## Np₃CuK₄O₁₂ (space group I4/mmm)
r2SCAN results
V/N: 14.8 Å3/atom